Simulation summary

- gas-phase electron-impact dissociative ionization SeBr + e⁻ → Br⁺ + Se + 2e⁻: PBE0-D3(BJ)//ωB97X-D3(BJ) (remark: not checked against measurements) 0 K thermochemical threshold energy 14.20 eV
- reaction ScBr3(g) + SiH2Cl2(g) → Sc(SiHCl2)Br2(g) + HBr(g): PBE0-D3(BJ)//ωB97X-D3(BJ) (remark: not checked against measurements) enthalpy of reaction at 298 K 145.7 kJ/mol